formula  space group  system  functional  remark  result
Fe3CoPdNi  No. 156  -  HISS  -  computed band gap 0.00 eV
Ru3PtNi2  Cmmm  -  SCAN  doubtful: it includes the strain energy of another functional's geometry  ΔHf 0.15 eV/atom
Ga4In3P5As2  No. 160  (0001) biaxial strain, ε = -1.5%  hybrid DFT (HSE06)  -  computed lowest direct band-gap energy E_dir 1.047 eV
Cs3ClBr2  No. 164  -  GW (G₀W₀@HSE06)  -  computed band gap 7.39 eV
InBAsSb  No. 123  -  DFT (r2SCAN)  -  crystal density 6.471 g cm⁻³; nearest-neighbor distance averaged over all atoms 2.663 angstrom; unit-cell parameter a 3.766 angstrom; c lattice constant 5.830 angstrom; average of the 6 shortest interatomic distances from the B site 2.747 angstrom
Cd5SSeTe3  Cm  +4.5% biaxial strain in the (001) plane, other dimensions held  DFT (r2SCAN)  -  average in-plane normal stress (+ tensile, − compressive) 3.644 GPa
MnCr2SiSe6  No. 146  (0001) biaxial strain, ε = -1%  DFT (r2SCAN)  -  maximum site-projected spin moment 4.388 μ_B; strain energy per atom 1.854 meV per atom; average in-plane normal stress (+ tensile, − compressive) -1.461 GPa
RbK2P  No. 123  P4/mmm ordering, 67% unlike pairs  SevenNet-l3i5 (machine-learned potential)  -  isotropic aggregate VS 1.740 km s⁻¹; Debye characteristic temperature from elastic data 172.9 K